compound	symmetry	system	method	remark	result
reaction Al(CH3)2Cl* → Al(CH3)Cl* + CH3* on Al-terminated γ-TiAl(110) precovered with 4.4 N(CH3)2 per nm²	-	1.37 nm² of surface per periodic cell	optB88-vdW//rev-vdW-DF2	the same calculation in rev-vdW-DF2 missed its lab check on clean surfaces' barriers; it binds differently on the clean surface	energy of the transition state less that on the clean surface, both relative to the gas 1.78 eV
(110)-oriented MgF$_2$ surface	-	ligand transfer F* + Al(CH3)3 → CH3* + AlF(CH3)2, which hands CH3 to a top Mg atom (originally bonded to 5 F; already with 1 CH3 in place of as many F), simulation cell with a 1.58 nm² cross-section parallel to the surface	ωB97M-V//r2SCAN+rVV10	r2SCAN+rVV10 missed its lab check on barriers; no saddle was found; the barrier may be largely the molecule's release from another site; the product has a lower form	activation barrier (from the adsorbed state) 3.39 eV
the aqueous cleavage of the Si-Si bond of Si(OH)3-SiH2SiH3 (a cluster model of silicon) by F⁻	-	3 further explicit waters, etchant at 1 mol/L, associative path	PBE0-D3(BJ)/SMD//B3LYP-D4	this method missed its lab check; the change with temperature is unreliable	log10 of the Eyring rate per bond in s⁻¹ (80 °C, 1 mol/L of etchant) 4.6
wurtzite AlN	P6$_3$mc	$\mathrm{Re_{Al}}$, net magnetization 1 μB (q = +1), 0 μB (q = 0)	HSE06 + one-dimensional multiphonon theory	other routes probably dominate; such values missed their lab check badly, and real capture can be far faster	direct multiphonon capture cross-section at 300 K (electron capture at charge +1) 3.9e-24 cm²; direct multiphonon capture cross-section at 150 K (electron capture at charge +1) 1.4e-24 cm²; direct multiphonon capture cross-section at 450 K (electron capture at charge +1) 1.7e-23 cm²; direct multiphonon capture coefficient at 300 K (electron capture at charge +1) 8.2e-17 cm³/s; activation energy of the capture cross-section near 300 K (electron capture at charge +1) 0.07 eV
Al$_3$V	I4/mmm	tI8 D0₂₂, stretched along [001] under uniaxial stress	r²SCAN	run without spin, though a magnetic state lies lower at the highest stress	transverse strain (perpendicular to the load and to [100], at 15% tensile strain) -1.1 %
hexagonal La$_2$O$_3$	-	$\mathrm{Al_{La}}$-$\mathrm{V_{La}}$ associate, charge -3, atom: Al with 4 O at 1.78 to 1.83 Å, part of the defect	r²SCAN	-	Bader charge of Al (ground state) 2.45 e
In-Zn-O in the amorphous phase (In:Zn at. ratio 1:1)	-	O atom (of a hydroxyl; neighbours In at 2.20 Å (which has 6 O), In at 2.22 Å (6 O), In at 2.37 Å (6 O); H at 1.020 Å; 1.02 Å from the defect) at interstitial H (charge -1; as a hydroxyl; nearest metals In at 2.5 Å, In at 2.5 Å, In at 2.7 Å, Zn at 2.8 Å and In at 2.9 Å)	r²SCAN	such values missed their lab check; a learned potential made the glass; it may ionize in a larger cell; metals trap two of the electrons, and in HSE06 such forms are almost never as stable as charge +1	quadrupole coupling C_Q of ¹⁷O -4.63 MHz; field-gradient asymmetry η 0.24
Ga3AlP4	P-43m	Ti on Ga's site, an ordered alloy	HSE	this method missed its lab check	highest stable charge 1 e; lowest stable charge -1 e